At the DFT-PBEsol level, Zn2STe (P3m1) (-0.75% biaxial strain in the (11-20) plane) (remark: doubtful: the gap is so narrow that the bands may be inverted) shows a direction-averaged hole mass mh (harmonic mean) of 0.225 mₑ.
At the optB88-vdW level, LiCuHBr (P3m1) shows a direction-averaged hole mass mh (harmonic mean) of 0.695 mₑ.